Computed values

Within r2SCAN+rVV10, Hf2TiN4 in #62 is found to have a magnetic moment per atom of 0.0 Bohr magnetons per atom.
Within r2SCAN meta-GGA, V5Mn2Zn3 in Pmma (remark: the magnetic order is undecided) is found to have a magnetic moment per atom of 0.1 Bohr magnetons per atom.
Cu3InO6 in #8 was studied in r2SCAN meta-GGA (remark: the magnetic order is undecided), where its magnetic moment per atom equals 0.1 Bohr magnetons per atom.
Within r2SCAN meta-GGA, Sr2CrMn2P2O2 in #139 is found to have a magnetic moment per atom of 0.0 Bohr magnetons per atom.
Within r2SCAN meta-GGA, TiIrO4 in P21/c is found to have a magnetic moment per atom of 0.0 Bohr magnetons per atom.
Zn2SnSiN4 in #33 was studied in r2SCAN+rVV10, where its magnetic moment per atom equals 0.0 Bohr magnetons per atom.
Within r2SCAN+rVV10, ScZrS2 in P63/mmc is found to have a magnetic moment per atom of 0.0 Bohr magnetons per atom.
Al2RhSe5 in #63 was studied in r2SCAN+rVV10, where its magnetic moment per atom equals 0.0 Bohr magnetons per atom.
Within r2SCAN meta-GGA, Ti3SiC in #63 is found to have a magnetic moment per atom of 0.0 Bohr magnetons per atom.
ZrNbO4 in C2/m was studied in r2SCAN meta-GGA, where its magnetic moment per atom equals 0.0 Bohr magnetons per atom.
LaFe4Si2 in #194 was studied in r2SCAN meta-GGA, where its magnetic moment per atom equals 1.3 Bohr magnetons per atom.
Within r2SCAN+rVV10, ZrN2O5 in #2 is found to have a magnetic moment per atom of 0.0 Bohr magnetons per atom.
Within r2SCAN meta-GGA, RuOs2O6 in #136 (remark: the magnetic order is undecided) is found to have a magnetic moment per atom of 0.0 Bohr magnetons per atom.
Within r2SCAN+rVV10, V5Te4 in #12 (remark: the magnetic order is undecided) is found to have a magnetic moment per atom of 0.0 Bohr magnetons per atom.
PaNi in #63 was studied in r2SCAN meta-GGA, where its magnetic moment per atom equals 0.0 Bohr magnetons per atom.
Within r2SCAN meta-GGA, monoclinic titanium monoxide (remark: the magnetic order is undecided) is found to have a magnetic moment per atom of 0.0 Bohr magnetons per atom.
ZrTi2Nb in #191 was studied in r2SCAN meta-GGA, where its magnetic moment per atom equals 0.0 Bohr magnetons per atom.
ScSi2O6 in #2 was studied in r2SCAN meta-GGA, where its magnetic moment per atom equals 0.0 Bohr magnetons per atom.
Within r2SCAN meta-GGA, Ti4VMoC3N3 in R3m is found to have a magnetic moment per atom of 0.0 Bohr magnetons per atom.
LiZn2FeS4 in #26 was studied in r2SCAN meta-GGA, where its magnetic moment per atom equals 0.0 Bohr magnetons per atom.
Within r2SCAN meta-GGA, SrGaS3 in #65 is found to have a magnetic moment per atom of 0.0 Bohr magnetons per atom.
Ag2Mn4GeTe3 in P-4m2 was studied in r2SCAN+rVV10, where its magnetic moment per atom equals 0.0 Bohr magnetons per atom.
InTiIrO5 in #2 was studied in r2SCAN+U, where its magnetic moment per atom equals 0.0 Bohr magnetons per atom.
Zr2CuSi in I41md was studied in r2SCAN meta-GGA, where its magnetic moment per atom equals 0.0 Bohr magnetons per atom.
Within r2SCAN meta-GGA, Cu2PdGeO5 in #36 (remark: the magnetic order is undecided) is found to have a magnetic moment per atom of 0.1 Bohr magnetons per atom.
Ni8ZnSi2 in #71 was studied in r2SCAN meta-GGA, where its magnetic moment per atom equals 0.0 Bohr magnetons per atom.
Within r2SCAN0, beryllium fluoride in #84 is found to have a magnetic moment per atom of 0.0 Bohr magnetons per atom.
Within GGA-PBEsol, BaHfAl in Cmcm is found to have a magnetic moment per atom of 0.0 Bohr magnetons per atom.
CaTiN2 in I41/amd was studied in r2SCAN meta-GGA, where its magnetic moment per atom equals 0.0 Bohr magnetons per atom.
Within r2SCAN+U, Cu3Fe3Sc5CrO15 in #157 (remark: the magnetic order is undecided) is found to have a magnetic moment per atom of 0.1 Bohr magnetons per atom.
Within r2SCAN+rVV10, CoPt2IrTe6 in #160 is found to have a magnetic moment per atom of 0.0 Bohr magnetons per atom.
Within r2SCAN meta-GGA, TiMoPt2 in #59 is found to have a magnetic moment per atom of 0.0 Bohr magnetons per atom.